Simulation summary

[DFT (r2SCAN)] MoReSi2 (10-10) surface [P-6m2, hexagonal]: specific surface energy = 2.7 J m⁻²